DFT results

Q: What does HSE06 give for Mg3ZnSeSTe2 (space group Pmm2) (1 + 1 superlattice)?
A: The electron effective mass m* is 0.22 m_0.

Q: What does HISS+SOC give for Ba4AgAuO4F2 (space group C2/m, monoclinic) (remark: doubtful)?
A: The electron effective mass m* is 0.82 m_0.

Task: estimate the PBEsol result for SnPbBiSbO4Cl2 (space group Cm, monoclinic) ((2,2) superlattice).
Answer: electron effective mass m* 0.34 m_0

Q: What does r²SCAN+D3(BJ) give for BiSeI (space group P63mc, hexagonal)?
A: The electron effective mass m* is 0.79 m_0.